DFT results

Si-O bond-breaking step in wet etching of low-k SiCOH (modeled by the Si(CH3)3-OSiH3 cluster) by HCl in water, 3 more waters included explicitly, 1 mol dm⁻³ etchant with its components already associated, proceeds directly with no adduct
functional: LC-ωPBE-D3(BJ)/SMD//B3LYP-D4
remark: this method missed its lab check; the change with temperature is unreliable
lg(k/s⁻¹) per bond from Eyring theory at 80 °C and c(preassociated etchant) = 1 mol/L: -2.0

Si–N bond cleavage in the silicon nitride cluster model Si(NH2)3-NH2 by HF with acetic acid in aqueous solution, explicit solvation by 3 extra waters, 1 molar etchant in preassociated form, associative channel
functional: PBE0-D3(BJ)/SMD//B3LYP-D4
remark: this method missed its lab check; the change with temperature is unreliable; ωB97M-V's Si-N barriers are far below those from measured etch rates
lg(k/s⁻¹) per bond from Eyring theory at 80 °C and c(preassociated etchant) = 1 mol/L: 6.8